DFT results

| Compound | Symmetry | System | Functional | Result |
|---|---|---|---|---|
| Zn2STe | R3m | +1.5% uniaxial strain along [0001] | PBE | total energy per atom referenced to zero strain 1.352 meV atom⁻¹; uniaxial tensile stress (negative in compression) 1.353 GPa |
| TaAlO₄ | No. 65 | under biaxial strain of +1% in the (100) plane | LDA | total energy per atom referenced to zero strain 3.520 meV atom⁻¹; mean biaxial stress (tension positive) 6.182 GPa |
| rutile SnO₂ | - | +1.5% strain along [100], no Poisson relaxation | r2SCAN | total energy per atom referenced to zero strain 1.846 meV atom⁻¹; uniaxial tensile stress (negative in compression) 3.800 GPa |
| Ti₃HfN₄ | No. 166 | +2% strain applied along the [0001] axis | PET-MAD-S 1.6 (machine-learned potential) | total energy per atom referenced to zero strain 3.679 meV atom⁻¹; uniaxial tensile stress (negative in compression) 5.869 GPa |
| Zn₃CdO₄ | No. 156 | +4.5% strain along [0001], no Poisson relaxation | PET-OMAD-S+D3(BJ) (machine-learned potential) | total energy per atom referenced to zero strain 17.23 meV atom⁻¹; uniaxial tensile stress (negative in compression) 9.652 GPa |
| PtSnSe₄ | - | two-dimensional (2D) nanosheet, in-plane strain: +1%, biaxial | PBEsol | total energy per atom referenced to zero strain 2.169 meV atom⁻¹; average in-plane stress (tensile positive) 0.839 N/m |
| La4YLuO9 | Cm | +0.5% biaxial strain in the (100) plane | MACE-MPA-0 (machine-learned potential) | total energy per atom referenced to zero strain 0.106 meV atom⁻¹; mean biaxial stress (tension positive) 0.218 GPa |
| low quartz (SiO₂) | - | under biaxial strain of +2% in the (112̄0) plane | BKS (force field) | total energy per atom referenced to zero strain 3.445 meV atom⁻¹; mean biaxial stress (tension positive) 2.112 GPa |